Compound  Symmetry  System  Method  Remark  Ionization energy [eV]
platinum tin sulfide PtSnS  P2$_1$3  (100) slab  r2SCAN  -  5.29
Er$_2$Be$_2$SiO$_7$(100) slab  P$\bar{4}$2$_1$m  -  r2SCAN  4f levels left out  6.17